tetragonal ordered Sr₀.₅Ca₁.₅Ga in P4mm / PET-MAD-S 1.6 (machine-learned potential) / E_f: -0.33 eV per atom
cubic NbSnTi₂ in Fm-3m / HSE06 (remark: doubtful: it includes the strain energy of another functional's geometry) / E_f: -0.30 eV per atom
rhombohedral CNNbTi in R3m / PBEsol / E_f: -1.21 eV per atom
orthorhombic H₄NaPo₄Rb₃ in Imm2 / r²SCAN / E_f: -0.54 eV per atom
orthorhombic ordered Zr₀.₇₅Ti₀.₂₅N in Pmm2 / SevenNet-0 (machine-learned potential) / E_f: -1.64 eV per atom
orthorhombic Ge₃MgZn₂ in Cmmm / PET-OMat-S (machine-learned potential) (remark: doubtful: it relaxed to a cell whose proportions differ from the given one's by over 8%) / E_f: 0.10 eV per atom
hexagonal Al₃Ca₃Sn₂Zn in P-62m / TM (remark: doubtful: it includes the strain energy of another functional's geometry) / E_f: -0.41 eV per atom
trigonal MoSi₂Ti₃ in P-3m1 / SCAN+rVV10 (remark: doubtful: it includes the strain energy of another functional's geometry) / E_f: -0.59 eV per atom
cubic Cu₄NbPd in F-43m / PBEsol / E_f: -0.11 eV per atom
antifluorite ORb₂ / WC (remark: doubtful: it includes the strain energy of another functional's geometry) / E_f: -0.97 eV per atom; vs experimental value: formation enthalpy = -78.9 kcal/mol (marked doubtful in source)
tetragonal Pd₂TiZn in I4/mmm / MACE-MPA-0 (machine-learned potential) / E_f: -0.61 eV per atom
MgLaNi4 in F-43m / LDA / E_f: -0.32 eV per atom